1. HfZrTi2N4 in R-3m, (11-20) surface, 6.2 Å film: DFT (PBEsol) surface energy σ 2.96 J m-2
2. tetragonal YMn2B2(100) in I4/mmm, no. 139, 3.4 Å film: DFT-LDA (remark: doubtful: it includes the strain energy of another functional's geometry) surface energy σ 2.98 J m-2